First-principles data

We ran transition-state theory with Eckart tunneling on CCSD(T)//ωB97X-D3(BJ) on the gas-phase reaction between Ti(CH₃)Cl₃ and SiH₂ yielding the insertion product Ti(SiH₂CH₃)Cl₃ (remark: the same calculation in ωB97M-V missed its lab check on rates; overstated, as the saddle lies below the reactants; may be far slower at low pressure; its basis overbinds saddles with such heavy atoms, so the barrier is probably too low) and found that its common logarithm of the high-pressure limiting rate coefficient in cm³ molecule⁻¹ s⁻¹ at 100 °C is -13.5, its common logarithm of the high-pressure limiting rate coefficient in cm³ molecule⁻¹ s⁻¹ at 200 °C is -13.4, its common logarithm of the high-pressure limiting rate coefficient in cm³ molecule⁻¹ s⁻¹ at 300 °C is -13.4 and its common logarithm of the high-pressure limiting rate coefficient in cm³ molecule⁻¹ s⁻¹ at 400 °C is -13.3.
When the reaction Mo(cht)(CO)3 → C10H7MoO3* + H* (by C-H scission; Mo(cht)(CO)3 = tricarbonyl(cycloheptatriene)molybdenum) on Ru(0001) (clean surface) (1.01 nm² cell) is calculated with r²SCAN+rVV10 (remark: not checked against measurements; other bonds change too), the E(adsorbed products) − E(separated reactants), with the surface annealed is -5.07 eV.
We ran DFT-r2SCAN on substitutional gadolinium on the carbon site in 3C-SiC and found that its dNN(Gd–Si) at q = +4 is 2.50 Å, its Δr(Gd) from the lattice site, q = +4 is 0.98 Å, its dNN(Gd–Si) at q = +3 is 2.48 Å, its Δr(Gd) from the lattice site, q = +3 is 0.98 Å, its dNN(Gd–Si) at q = +2 is 2.48 Å and its Δr(Gd) from the lattice site, q = +2 is 0.93 Å.
When Y on In's site in wurtzite InN [P63mc] is calculated with DFT-HSE06, the dNN(Y–N) at q = 0 is 2.22 Å and the Δr(Y) from the lattice site, q = 0 is 0.03 Å.